V12ZnCa3O32 (space group C2/m, #12) / DFT-HSE06 (remark: the magnetic order is undecided) / total magnetic moment per atom 0.08 μ_B/atom
Zr4CN3 (space group R-3m, #166) / OFR2 / total magnetic moment per atom 0.00 μ_B/atom
Nb3N2 (space group Immm) / DFT-r2SCAN / total magnetic moment per atom 0.00 μ_B/atom
SrZrN2 (space group R-3m) / r2SCANh / total magnetic moment per atom 0.00 μ_B/atom
SnCoTi10Sb4 (space group I422, #97) / DFT-r2SCAN / total magnetic moment per atom 0.10 μ_B/atom
AlMnY (space group Imma, #74) / r2SCAN+rVV10 / total magnetic moment per atom 0.00 μ_B/atom
Ag2Mg10Y (space group Fmmm, #69) / DFT-r2SCAN / total magnetic moment per atom 0.00 μ_B/atom
trigonal barium disilicide (space group P-3m1, #164) / r2SCAN+rVV10 / total magnetic moment per atom 0.00 μ_B/atom
AlCuHo (space group P-62m, #189) / DFT-r2SCAN (remark: 4f moments left out) / total magnetic moment per atom 0.00 μ_B/atom [measured: saturation moment per atom 2.86 μB (Fe2P type, printed per rare-earth atom)]
CuSe6Br2 (space group P-1, #2) / DFT-r2SCAN / total magnetic moment per atom 0.00 μ_B/atom
Nb5S8 (space group C2/m, #12) / r2SCAN+rVV10 / total magnetic moment per atom 0.00 μ_B/atom
V5Ge (space group P4_2/mmc, #131) / DFT-r2SCAN (remark: the magnetic order is undecided) / total magnetic moment per atom 0.05 μ_B/atom